* Zr2Ni12P7 (P-6, #174), crystal structure from r2SCAN: HSE06 + Boltzmann transport with a constant relaxation time (remark: the same calculation in r2SCAN missed its lab check on Hall coefficients for a constant mean free path; the mean Hall coefficient's sign depends on the scattering that is assumed; so anisotropic that a polycrystal's value can lie far from the mean) 295 K ordinary Hall coeff. (low field, B along a, − for electrons, + for holes) 4.27 ×10⁻¹⁰ m³/C, low-field ordinary Hall coefficient R_H at 295 K for B ∥ c -7.39 ×10⁻¹⁰ m³/C, orientationally averaged weak-field ordinary Hall coefficient at 295 K 0.382 ×10⁻¹⁰ m³/C